Simulation summary

Compound	Space group	System	Theory	Remark	Result
ordered W<sub>0.5</sub>Mo<sub>0.5</sub>Te<sub>1.25</sub>Se<sub>0.75</sub>	Pm	-	r²SCAN+rVV10	-	formation energy -0.35 eV per atom
Zn<sub>2</sub>MgO<sub>3</sub>	P3m1	at 15 GPa	rigid-ion Morse (force field)	-	volume 10.8 Å³ per atom
Al<sub>2</sub>PtTi	P4/mmm	-	HSEsol	-	density of states within about 0.2 eV of the Fermi level 0.283 states/eV per atom; mean Fermi velocity 4.971 10⁵ m/s
ordered In<sub>0.25</sub>Al<sub>0.75</sub>P<sub>0.5</sub>As<sub>0.5</sub>	R3m	-	r²SCAN	without LO-TO splitting	highest zone-center phonon 454 cm⁻¹
Ga<sub>2</sub>Fe<sub>2</sub>Ge	P-3m1	-	PBEsol	not the ground state	bulk modulus 120 GPa
MgBa<sub>3</sub>N	Pm-3m	-	PET-MAD-S 1.6 (machine-learned potential)	-	shear modulus (Hill average) 17.37 GPa; Young's modulus (Hill average) 43.78 GPa; elastic constant C11 64.52 GPa; elastic constant C12 13.32 GPa; elastic constant C44 13.34 GPa; Poisson's ratio (Hill average) 0.260
pyrite-type ZnO<sub>2</sub>	-	+0.5% biaxial strain in the (110) plane	PBEsol	-	lowest optical phonon at the zone centre (negative if imaginary) 126.0 cm⁻¹; mean electronic relative permittivity 4.243; long-wavelength refractive index (mean over directions) 2.060
cinnabar-type HgSe	-	on the lattice of CdSe	PET-MAD-S 1.6 (machine-learned potential)	-	highest zone-centre vibration of the computed cell 225.0 cm⁻¹